First-principles data

Task: estimate the DFT (PBEsol) result for KAg3Se2 (No. 164).
Answer: calculated E_g (direct) 1.791 eV

Q: What does PBEsol+DMFT give for ordered Zr0.5Ti0.5Si (No. 38)?
A: The maximum PM-phase persistent d-shell moment is 0.076 Bohr magnetons, the largest instantaneous d-shell magnetic moment is 1.627 Bohr magnetons and the quasiparticle mass enhancement factor m*/m_b is 1.098.

Q: What does TM give for ordered Hf2In0.5Al0.5 (No. 187)?
A: The average DOS within approximately ±0.2 eV of the Fermi level is 0.965 states/eV per atom.

Q: What does HISS+SOC give for InGa3AsSb3 (No. 8) (under an applied pressure of 1.5 GPa)?
A: The calculated electronic band gap is 0.00 eV.

Task: estimate the HSE06 hybrid DFT result for Sn4S5 (I4/m) (-1.2% biaxial strain in the (110) plane).
Answer: mean atomic volume 24.1 A^3/atom

Task: estimate the r2SCAN+rVV10 result for Co4Ni3Pt3Cu2 (No. 139).
Answer: magnetic moment per atom 0.91 μB per atom

Q: What does optB86b-vdW give for In2Al5N4As3 (Cm) (remark: doubtful: it includes the strain energy of another functional's geometry)?
A: The formation enthalpy is -0.58 eV/atom.

Task: estimate the r2SCAN meta-GGA result for half-Heusler LiZnAs (No. 216) (uniaxial [110] strain of +2%, laterally clamped).
Answer: calculated E_g (direct) 1.093 eV
When unstrained LiZnAs (F-43m) is measured, the band gap is 1.51 eV.